{"formula": "Te2As2Se", "sg": "R-3m", "case": "sheet, 2 layers", "xc": "rVV10", "valence band maximum below the vacuum level [eV]": 5.0}
{"formula": "ScGaO3", "sg": "C2/c, No. 15", "case": "(001)-oriented surface, d_slab = 7.9 Å", "xc": "PBEsol", "valence band maximum below the vacuum level [eV]": 6.3}
{"formula": "TaMoReS6", "case": "neutral Mo antisite on the S site (Mo_{S}) (next to 1 Re and 2 Ta) in a sheet, calculated in a cell of 27 atoms", "xc": "r2SCAN", "remark": "doubtful", "valence band maximum below the vacuum level [eV]": 5.4}
{"formula": "ordered In0.5Al0.5Se", "sg": "C2/c, No. 15", "case": "(001)-oriented surface, d_slab = 12.3 Å", "xc": "LDA", "valence band maximum below the vacuum level [eV]": 5.1}
{"formula": "Mg2V2O7", "sg": "C2/m, No. 12", "case": "(110)-oriented surface, d_slab = 15.1 Å", "xc": "HSE06", "valence band maximum below the vacuum level [eV]": 8.5}
{"formula": "Ge2Si5C", "sg": "Cm, No. 8", "case": "(010)-oriented surface, d_slab = 3.7 Å", "xc": "HSEsol", "valence band maximum below the vacuum level [eV]": 5.0}
{"formula": "Cd3Zn2Se2Te3", "sg": "Imm2", "case": "(100) surface, 4.3 Å film", "xc": "r2SCAN+rVV10", "valence band maximum below the vacuum level [eV]": 5.5}
{"formula": "BaAg2VS4", "sg": "I222, No. 23", "case": "(010)-oriented surface, d_slab = 3.5 Å", "xc": "PBEsol", "valence band maximum below the vacuum level [eV]": 4.3}
{"formula": "Na2PdCl6", "sg": "R-3, No. 148", "case": "nanosheet, layer count 2", "xc": "PBEsol", "valence band maximum below the vacuum level [eV]": 7.7}
{"formula": "ordered Hf0.5Ti0.5SSe", "sg": "Pm, No. 6", "case": "nanosheet, 1L", "xc": "PBEsol", "valence band maximum below the vacuum level [eV]": 5.6}
{"formula": "Mg6SSe5", "sg": "C2/m, No. 12", "case": "(010)-oriented surface, d_slab = 11.5 Å", "xc": "optB86b-vdW", "valence band maximum below the vacuum level [eV]": 5.2}
{"formula": "AlTe", "case": "nanosheet", "xc": "PBEsol", "valence band maximum below the vacuum level [eV]": 5.0}